Simulation summary

At the r²SCAN+rVV10 level, the (101) surface plane of NH₄NaSO₄·2H₂O (space group P2₁2₁2₁, no. 19) (top layer H (out of H₅NaO₂), then H (out of HO), N, H, H₂O, O (out of HO), H₄NaO₂ (out of H₅NaO₂) and O) shows a surface relaxation Δz of the outer H atoms (relative to the slab center, outward positive) of -0.11 Å.
According to DFT (r2SCAN), the (001) surface of LaRu2B2 (space group Fddd) (ending in Ru over LaB2) has a surface relaxation Δz of the outer Ru atoms (relative to the slab center, outward positive) of -0.26 Å.
According to DFT (r2SCAN), the (110) surface plane of ThMoB₄ (space group Cmmm, no. 65) (top layer 2 B, then Th) has a surface relaxation Δz of the outer B atoms (relative to the slab center, outward positive) of -0.15 Å.
According to DFT (r2SCAN), the (100) surface plane of Bi₆Cr₂O₁₅ (space group Ccc2, no. 37) (top layer half a plane of O, then O) has a surface relaxation Δz of the outer O atoms (relative to the slab center, outward positive) of -2.12 Å.
According to r²SCAN+rVV10, the (101̄1) surface plane of Rb₃Sc₂Cl₉ (space group R3̄c, no. 167) (top layer Cl (out of RbCl₃), then RbCl₂ (out of RbCl₃), Sc, Cl, RbCl, Cl, Sc, RbCl₃, RbCl₃ and Sc) has a surface relaxation Δz of the outer Cl atoms (relative to the slab center, outward positive) of -0.02 Å.
According to r²SCAN+rVV10, the (001) surface plane of BaAuScTe₃ (space group P2₁/m, no. 11) (top layer Te, then Te and Sc) has a surface relaxation Δz of the outer Te atoms (relative to the slab center, outward positive) of 0.07 Å.
According to DFT (r2SCAN), the (112̄) surface plane of LiGeTaO₅ (space group C2/c, no. 15) (top layer O, then O and Li) has a surface relaxation Δz of the outer O atoms (relative to the slab center, outward positive) of -0.87 Å.
According to DFT (r2SCAN), the (103) surface of CoNi5 (space group P4/mmm) (ending in CoNi5 over CoNi5) has a surface relaxation Δz of the outer Ni atoms (relative to the slab center, outward positive) of -0.02 Å and a surface relaxation Δz of the outer Co atoms (relative to the slab center, outward positive) of -0.07 Å.
At the r²SCAN+rVV10 level, the (101̄1) surface plane of Ba₃ScTe₅ (space group P6₃/mcm, no. 193) (top layer half a plane of BaTe, then Te) shows a surface relaxation Δz of the outer Ba atoms (relative to the slab center, outward positive) of -0.23 Å and a surface relaxation Δz of the outer Te atoms (relative to the slab center, outward positive) of -0.04 Å.
According to DFT (r2SCAN), the (001) surface plane of CaSc₂S₄ (space group Pnma, no. 62) (top layer S, then CaS) has a surface relaxation Δz of the outer S atoms (relative to the slab center, outward positive) of 0.02 Å.
At the r²SCAN+U level, the (101̄1) surface plane of hexagonal FeInO₃ (space group P6₃/mmc, no. 194) (top layer half a plane of In, then 2 O) shows a surface relaxation Δz of the outer In atoms (relative to the slab center, outward positive) of -0.51 Å.
According to DFT (r2SCAN), the (311̄) surface plane of Ni₂VSn (space group C2/m, no. 12) (top layer Ni₂VSn, then Ni₂VSn) has a surface relaxation Δz of the outer Ni atoms (relative to the slab center, outward positive) of -0.21 Å, a surface relaxation Δz of the outer V atoms (relative to the slab center, outward positive) of -0.11 Å and a surface relaxation Δz of the outer Sn atoms (relative to the slab center, outward positive) of 0.32 Å.
According to DFT (r2SCAN), the (110) surface plane of PdSi₂ (space group Cmce, no. 64) (top layer Si, then Pd) has a surface relaxation Δz of the outer Si atoms (relative to the slab center, outward positive) of -0.07 Å.
At the DFT (r2SCAN) level, the (201̄) surface plane of La₂Y₃Pd₂ (space group C2/m, no. 12) (top layer La, then Y) shows a surface relaxation Δz of the outer La atoms (relative to the slab center, outward positive) of -0.31 Å.
According to r²SCAN+rVV10, the (010) surface plane of SnO (tin monoxide) (space group Pca2₁, no. 29) (top layer Sn, then O) has a surface relaxation Δz of the outer Sn atoms (relative to the slab center, outward positive) of 0.02 Å.
According to DFT (r2SCAN), the (110) surface of Zn3BeO4 (space group Pmn21) (ending in BeO over ZnO) has a surface relaxation Δz of the outer Be atoms (relative to the slab center, outward positive) of -0.34 Å and a surface relaxation Δz of the outer O atoms (relative to the slab center, outward positive) of 0.01 Å.
At the r²SCAN+rVV10 level, the (110) surface plane of RbInS₂ (space group C2/c, no. 15) (top layer 2 S, then In) shows a surface relaxation Δz of the outer S atoms (relative to the slab center, outward positive) of 0.03 Å.
According to r²SCAN+rVV10, the (0001) surface plane of CsSmS₂ (space group R3̄m, no. 166) (top layer half a plane of Cs, then S) has a surface relaxation Δz of the outer Cs atoms (relative to the slab center, outward positive) of -0.33 Å.
According to DFT (r2SCAN), the (010) surface plane of Zr₃Fe₂Si₃ (space group Cmcm, no. 63) (top layer 2 Zr, then 2 Si) has a surface relaxation Δz of the outer Zr atoms (relative to the slab center, outward positive) of -0.21 Å.
At the DFT (r2SCAN) level, the (131) surface plane of LaNiSn₂ (space group Cmcm, no. 63) (top layer Ni, then Sn) shows a surface relaxation Δz of the outer Ni atoms (relative to the slab center, outward positive) of -0.72 Å.
According to r²SCAN+rVV10, the (111̄) surface plane of SrAs₃ (strontium triarsenide) (space group C2/m, no. 12) (top layer As, then As and Sr) has a surface relaxation Δz of the outer As atoms (relative to the slab center, outward positive) of 0.00 Å.
According to r²SCAN+rVV10, the (10-10) surface of CaAs (space group P-62m) (ending in Ca over 2 As, Ca and Ca2As2) has a surface relaxation Δz of the outer Ca atoms (relative to the slab center, outward positive) of -0.21 Å.
According to DFT (r2SCAN), the (001) surface plane of orthorhombic calcium hafnate (space group Pnma, no. 62) (top layer 2 O, then O) has a surface relaxation Δz of the outer O atoms (relative to the slab center, outward positive) of -0.28 Å.
According to DFT (r2SCAN), the (001) surface plane of AuSn₄ (space group I4₁/a, no. 88) (top layer half a plane of Au, then 2 Sn) has a surface relaxation Δz of the outer Au atoms (relative to the slab center, outward positive) of -1.44 Å.